We ran GGA-PBE on TaWMoP3 in R3 and found that its heat of formation is -0.69 eV/atom.
We ran r²SCAN on Nb2CS MAX phase and found that its heat of formation is -0.98 eV/atom.
We ran RPBE+D3 on Bi2Sb2SeTe5 in Cm (remark: doubtful: it includes the strain energy of another functional's geometry) and found that its heat of formation is -0.21 eV/atom.
We ran SCAN on In3Ga3N4As2 in P3m1 (remark: doubtful: it includes the strain energy of another functional's geometry) and found that its heat of formation is -0.09 eV/atom.
We ran SCAN on Hf3Zr5Si8 in Pm (remark: doubtful: it includes the strain energy of another functional's geometry) and found that its heat of formation is -0.90 eV/atom.
We ran r²SCAN on Mo2Co3Ni3 in Pmmm (remark: doubtful: it includes the strain energy of another functional's geometry) and found that its heat of formation is 0.15 eV/atom.
When Zn7S4Se3 in R3m (R3m chemical order, 14% hetero-pairs) is calculated with PET-OMat-S+D3(BJ) (machine-learned potential), the heat of formation is -0.77 eV/atom.
We ran GGA-PBEsol on SrAl2NbO6 in I-42m and found that its heat of formation is -2.71 eV/atom.
We ran PW91 on trinickel boride in R-3c and found that its heat of formation is -0.12 eV/atom. Measurements on Ni3B (orthorhombic, Pnma) find a formation enthalpy of -88.9 kJ/mol (298 K).
When Pb2ZrRuO6 in P4/mmm is calculated with r²SCAN, the heat of formation is -1.91 eV/atom.
When Ga2ScBN4 in P-6m2 is calculated with RPBE (remark: doubtful: it includes the strain energy of another functional's geometry), the heat of formation is 0.06 eV/atom.
When Sn5Zn3O8 in P4mm is calculated with rev-vdW-DF2, the heat of formation is -1.33 eV/atom.
We ran LAK on WTaS3Se in Pm (remark: doubtful: it includes the strain energy of another functional's geometry) and found that its heat of formation is -0.90 eV/atom.
When PbAl2TiO6 in R32 is calculated with SevenNet-0 (machine-learned potential), the heat of formation is -2.40 eV/atom.
When ZrV2H4 in I41/a is calculated with GGA-PBE, the heat of formation is -0.33 eV/atom.
When K4NiCr2O6 in C2/m is calculated with PBE+U, the heat of formation is -1.64 eV/atom.